Simulation summary

compound & case & functional & remark & shortest bond length Ti-O [Å] & longest bond length Ti-O [Å] & bond length Ti-Cl (to the adsorbate) [Å] \\
\hline
TiO$_{2}$(101) (anatase, clean surface) & surface Ti atom (bonded to 5 O, and to Cl of the adsorbate; 0.8 Å below the adsorbate-free surface's top heavy atom; one of 2 alike) beside reacted SiCl4 (split into Cl3Si (on O and Ti) and Cl (on Ti)), coverage 0.86 × 10¹⁴ cm⁻² & r2SCAN+rVV10 & other products may be lower & 1.80 & 2.06 & 2.83 \\